{"formula": "Li3Ga", "sg": "Fm-3m", "case": "-0.5% uniaxial strain along [111]", "xc": "GGA-PBE", "volume [Å³ per atom]": 16}
{"formula": "Nd2ZnVO6", "sg": "P4/mmm", "xc": "GGA-PBEsol", "volume [Å³ per atom]": 11}
{"formula": "sulvanite-type Cu3TaSe4", "sg": "P-43m", "case": "+1.6% uniaxial strain along [111]", "xc": "optB88-vdW", "volume [Å³ per atom]": 23}
{"formula": "ZnPbO2", "sg": "P4mm", "xc": "optB88-vdW", "volume [Å³ per atom]": 16}